First-principles data

Crystal, Symmetry, System, Method, Computed largest gap near EF [eV], Computed gap between the highest occupied and lowest unoccupied levels [eV], Total spin moment per cell [μB], Largest single-site spin moment (m_max) [μB]
MgAl2Se4, I-42m, "Se-site Sb (Sb_{Se}), substituted fraction x = 1/20", PBE0, 2.052, 2.052, 1, 0.351